Ba₆GaBr₅ (C2/m); r²SCAN+rVV10; electrons per atom (filled shells, Br 4p) 5.7; band centre from the Fermi level (filled shells, Br 4p) -6.16 eV
C₁₆H₁₂FIO₃S (P-1); r²SCAN+rVV10; electrons per atom (filled shells, S 3p) 1.6; band centre from the valence band top (filled shells, S 3p) -7.42 eV; electrons per atom (filled shells, I 5p) 5.0; band centre from the valence band top (filled shells, I 5p) -1.67 eV; electrons per atom (filled shells, F 2p) 5.2; band centre from the valence band top (filled shells, F 2p) -6.10 eV
CaNi2Si (Pmmn); r2SCAN; electrons per atom (filled shells, Ni 3d) 9.0; band centre from the Fermi level (filled shells, Ni 3d) -2.13 eV; electrons per atom (filled shells, Si 3p) 3.5; band centre from the Fermi level (filled shells, Si 3p) -3.69 eV
Cs3KZn2Br8 (P-3m1); r²SCAN+rVV10; electrons per atom (filled shells, Br 4p) 5.7; band centre from the valence band top (filled shells, Br 4p) -1.02 eV
Ti₃Nb₂Rh (Cmmm); r2SCAN; electrons per atom (filled shells, Ti 3d) 2.8; band centre from the Fermi level (filled shells, Ti 3d) -1.54 eV; electrons per atom (filled shells, Nb 4d) 4.5; band centre from the Fermi level (filled shells, Nb 4d) -1.58 eV; electrons per atom (filled shells, Rh 4d) 8.3; band centre from the Fermi level (filled shells, Rh 4d) -3.21 eV
Pd3Au2Sn8 (Cmmm); r2SCAN; electrons per atom (filled shells, Pd 4d) 9.4; band centre from the Fermi level (filled shells, Pd 4d) -3.46 eV; electrons per atom (filled shells, Au 5d) 9.6; band centre from the Fermi level (filled shells, Au 5d) -5.24 eV; electrons per atom (filled shells, Sn 5s) 1.6; band centre from the Fermi level (filled shells, Sn 5s) -7.08 eV
PtCuGa₄ (P4/mmm); r2SCAN; electrons per atom (filled shells, Ga 4p) 2.1; band centre from the Fermi level (filled shells, Ga 4p) -3.87 eV
LuPd₂Ge (Pnma); r2SCAN; electrons per atom (filled shells, Lu 5d) 2.0; band centre from the Fermi level (filled shells, Lu 5d) -3.01 eV; electrons per atom (filled shells, Lu 4f) 14; band centre from the Fermi level (filled shells, Lu 4f) -5.30 eV; electrons per atom (filled shells, Pd 4d) 9.3; band centre from the Fermi level (filled shells, Pd 4d) -3.61 eV
MgIr3Ga2 (P4/mmm); r2SCAN; electrons per atom (filled shells, Ir 5d) 8.2; band centre from the Fermi level (filled shells, Ir 5d) -2.90 eV; electrons per atom (filled shells, Ga 4s) 1.0; band centre from the Fermi level (filled shells, Ga 4s) -8.17 eV; electrons per atom (filled shells, Ga 4p) 2.2; band centre from the Fermi level (filled shells, Ga 4p) -4.90 eV
Y3Au4Al7 (C2/m); r2SCAN; electrons per atom (filled shells, Y 4d) 2.2; band centre from the Fermi level (filled shells, Y 4d) -2.50 eV; electrons per atom (filled shells, Au 5d) 9.5; band centre from the Fermi level (filled shells, Au 5d) -5.82 eV; electrons per atom (filled shells, Al 3p) 2.3; band centre from the Fermi level (filled shells, Al 3p) -3.46 eV
Ag₂Ni₂O₅ (Fmmm); r²SCAN+U; electrons per atom (filled shells, Ag 4d) 9.5; band centre from the Fermi level (filled shells, Ag 4d) -3.70 eV; electrons per atom (filled shells, Ni 3d) 8.1; band centre from the Fermi level (filled shells, Ni 3d) -3.69 eV; electrons per atom (filled shells, O 2p) 4.9; band centre from the Fermi level (filled shells, O 2p) -3.71 eV
zinc antimonate (ZnSb₂O₆) (P-31m); r2SCAN; electrons per atom (filled shells, O 2p) 5.1; band centre from the valence band top (filled shells, O 2p) -2.42 eV
Ni₅IrGe₂ (Pbam); r2SCAN; electrons per atom (filled shells, Ge 4p) 3.0; band centre from the Fermi level (filled shells, Ge 4p) -5.11 eV
C₇H₆BrNO (P2₁/c); r²SCAN+rVV10; electrons per atom (filled shells, N 2p) 3.2; band centre from the valence band top (filled shells, N 2p) -4.44 eV; electrons per atom (filled shells, Br 4p) 5.0; band centre from the valence band top (filled shells, Br 4p) -2.47 eV
CsAgV2Cl8 (P-3); r²SCAN+U+rVV10; electrons per atom (filled shells, Cs 5p) 6.0; band centre from the valence band top (filled shells, Cs 5p) -7.34 eV; electrons per atom (filled shells, Ag 4d) 9.9; band centre from the valence band top (filled shells, Ag 4d) -2.08 eV; electrons per atom (filled shells, V 3d) 3.4; band centre from the valence band top (filled shells, V 3d) -2.25 eV
C₁₃H₁₀ClN₃O₃ (P-1); r²SCAN+rVV10; electrons per atom (filled shells, N 2p) 3.5; band centre from the valence band top (filled shells, N 2p) -4.34 eV; electrons per atom (filled shells, Cl 3p) 5.0; band centre from the valence band top (filled shells, Cl 3p) -3.27 eV